Calculated properties

formula  symmetry  system  theory  remark  result
rhombohedral ZnPt3Sr2  R-3m, rhombohedral  -  AM05  -  volume 19 Å³ per atom
orthorhombic MoReS4  Amm2, orthorhombic  -  r2SCAN+D3(BJ)  -  formation energy -0.7 eV per atom
monoclinic Rh2Zn2InScO8  C2/m, monoclinic  -  MACE-MPA-0 (machine-learned potential)  -  volume 12 Å³ per atom
tetragonal AgBaNaGeSe4  I-4, tetragonal  constrained to the NaBaAgSnSe4 lattice  HSE06  -  calculated band gap 1.9 eV
monoclinic Ge6Se2Te3S  C2, monoclinic  constrained to the Sn6Se2Te3S lattice  r2SCAN  -  lowest optical phonon at the zone centre (negative if imaginary) -84.68 cm⁻¹
CaY2InC  P4/mmm  -  r2SCAN  -  resistivity from phonons at 300 K (in the basal plane) 112.8 μΩ cm; resistivity from phonons at 300 K (along c) 185.2 μΩ cm; electron-phonon coupling constant λ 0.762; electrons' mean free path at 300 K 1.907 nm
Rb2Na4Ag2SO3  Pm  -  r2SCAN  -  electron effective mass 0.70 electron masses
tetragonal SnTl2MgS4  I-42m, tetragonal  -  PBEsol  -  electron effective mass 0.34 electron masses
KLaO2  P63/mmc  -  r2SCAN  -  lowest optical phonon at the zone centre (negative if imaginary) 36.58 cm⁻¹; mean electronic relative permittivity 3.466; long-wavelength refractive index (mean over directions) 1.862; birefringence (extraordinary less ordinary index) -0.194
rhombohedral Ga5N2PAs2  R3m, rhombohedral  -  HSEsol  -  calculated band gap 0.0 eV
K3Cu3As2  R-3m  -  PET-OMAD-S (machine-learned potential)  -  lowest optical phonon at the zone centre (negative if imaginary) 55.83 cm⁻¹
tetragonal Pd5CuAs  P4/mmm, tetragonal  -  PBEsol  -  density of states within about 0.2 eV of the Fermi level 0.563 states/eV per atom; shear modulus (Hill average) 58.91 GPa; Young's modulus (Hill average) 159.3 GPa; elastic constant C11 240.4 GPa; elastic constant C12 140.8 GPa; elastic constant C13 156.3 GPa
PbGe2SeTe2  P3m1  -  r2SCAN+rVV10  -  density 6.780 g/cm³; mean distance to the nearest neighbour 2.856 Å; lattice constant a 4.216 Å; lattice constant c 10.92 Å; mean distance from the Pb site to its 3 nearest neighbours 2.887 Å
tetragonal Ga2ZnMgBa  I-4m2, tetragonal  +2% [110] uniaxial strain, lateral dimensions fixed  r2SCAN  -  lowest optical phonon at the zone centre (negative if imaginary) 83.33 cm⁻¹
orthorhombic ordered Mg0.25Zn0.75S0.5Te0.5  Amm2, orthorhombic  -  PBEsol+D3(BJ)  without LO-TO splitting  highest zone-center phonon 359 cm⁻¹
tetragonal PdSrSi3  I4mm, tetragonal  -  WC  -  density of states within about 0.2 eV of the Fermi level 0.333 states/eV per atom
orthorhombic NiIr2Sc3  Cmmm, orthorhombic  -  r2SCAN  -  volume 16 Å³ per atom
monoclinic ZrLi2AgNaO4  Cm, monoclinic  -  r2SCAN+D3(BJ)-ATM  doubtful  hole mass (harmonic mean over directions) 2.865 m_e
trigonal CoSrO6Br  P312, trigonal  [0001] axis strained uniaxially by +1%  HSE06  -  calculated smallest direct gap 3.120 eV
trigonal GaBNP  P3m1, trigonal  at p = 4 GPa  r2SCAN  -  volume 12 Å³ per atom
tetragonal Zn4NiRh2  I4/mmm, tetragonal  -  optB86b-vdW  -  volume 14 Å³ per atom
trigonal ordered Rb0.5K0.5AgTe  P-3m1, trigonal  -  MACE-MPA-0 (machine-learned potential)  -  lowest optical phonon at the zone centre (negative if imaginary) 28.73 cm⁻¹
Ca3NF3  Pm-3m  -  PBEsol  -  static dielectric constant 12
monoclinic SnCo  P2_1/m, monoclinic  -  HSE06  -  lowest optical phonon at the zone centre (negative if imaginary) 96.09 cm⁻¹
Zr2GaP  R-3m  -  HSE12  without LO-TO splitting  highest zone-center phonon 380 cm⁻¹
tetragonal InCoSc2  P4/mmm, tetragonal  -  r2SCAN+SOC  -  magnetic moment 0.2 μB per atom
trigonal Cu2MgPd3  P-3m1, trigonal  constrained to the Pd3AgCu2 lattice  PBEsol  -  density of states within about 0.2 eV of the Fermi level 0.443 states/eV per atom; Drude plasma energy (mean over directions) 6.440 eV; Drude plasma energy (in the basal plane) 6.669 eV; Drude plasma energy (along c) 5.955 eV; resistivity times mean free path, ρλ (mean over directions) 9.027 10⁻¹⁶ Ω m²; resistivity times mean free path, ρλ (in the basal plane) 7.923 10⁻¹⁶ Ω m²
Ba4Pt  P2/m  -  rev-vdW-DF2  -  formation energy -0.4 eV per atom
L12 CrNi3  Pm-3m  +2% uniaxial strain along [001], other dimensions held  AM05+SOC  -  calculated band gap 0.0 eV
triclinic AlTlZnSeTe3  P1, triclinic  -  vdW-DF2  without LO-TO splitting  highest zone-center phonon 295 cm⁻¹
rhombohedral HfSi5C6  R3, rhombohedral  +1.5% biaxial strain parallel to (0001)  DSH  -  calculated smallest direct gap 3.201 eV
orthorhombic GaV  Cmcm, orthorhombic  constrained to the TaGa lattice  HSE06  -  lowest optical phonon at the zone centre (negative if imaginary) -42.53 cm⁻¹